First-principles data

formula; functional; remark; single-path rate of place exchange between adatom and surface atom at 25 °C [s⁻¹]; single-path rate of place exchange between adatom and surface atom at 100 °C [s⁻¹]
single Co adatom on the Cu(100) surface alloy with 25 at.% Mn in the outermost layer; transition-state theory on PBEsol; "not checked against measurements; a lower route may have been missed; the added element's arrangement is assumed; the prefactor is assumed, and may be tenfold off"; 0.0081; 7.4